Calculated properties

compound & space group & system & functional & remark & ΔE$_{sub}$ [eV] \\
\hline
cubic Ta$_{3}$Al$_{2}$C & No. 213 & substitutional Zn impurity at the Al site, substitution level 1/8 & SCAN & doubtful: it includes the strain energy of another functional's geometry & 0.1 \\
rhombohedral ordered Ge$_{0.125}$Si$_{0.875}$ & No. 166 & substitutional Sb impurity at the Ge site, +0.8% biaxial strain in the (0001) plane (cubic {111}), 1 in 4 substituted & SCAN+rVV10 & doubtful: it includes the strain energy of another functional's geometry & 0.1 \\
hexagonal Ti$_{4}$ZnGeC$_{2}$ & No. 187 & substitutional B impurity at the C site, substitution level 1/8 & SevenNet-0 (machine-learned potential) & - & 1.4 \\
A15 V$_{3}$Pd & - & substitutional Nb impurity at the vanadium site, substitution level 1/24 & HSE06 hybrid DFT & - & 0.2 \\
tetragonal V$_{5}$W$_{2}$Cr & No. 139 & substitutional Cu impurity at the Cr site, substitution level 1/4 & PET-OMat-S (machine-learned potential) & - & 0.6 \\
cubic ZrPdNiSn & No. 216 & substitutional Ta impurity at the Zr site, substitution level 1/8 & HSE06 hybrid DFT & doubtful: it includes the strain energy of another functional's geometry & 1.5 \\
monoclinic NiV$_{2}$Se$_{6}$ & No. 12 & substitutional S impurity at the Se site (site 2 of 3), substitution level 1/18 & BEEF-vdW & doubtful: it includes the strain energy of another functional's geometry & -0.3 \\
CoAl6Si2 & P31m & Ni substituting for Si, 1 in 12 & PET-OMat-S (machine-learned potential) & - & -1.3 \\
rhombohedral Ba$_{2}$MgAu & No. 160 & substitutional Pb impurity at the Mg site, substitution level 1/7 & GAM & - & -0.2 \\
LaAgSeTe & P21/c & S substituting for Te, 1 in 8 & r2SCAN meta-GGA & - & -0.4 \\
1T-ZrTe2 & P-3m1 & Sb substituting for Zr, 1 in 9 & HSE06+D3(BJ) & doubtful: it includes the strain energy of another functional's geometry & 3.4 \\
CsCl-type RhIn & No. 221 & substitutional Ti impurity at the Rh site, substitution level 1/16 & DFT (PBEsol) & doubtful & 1.0 \\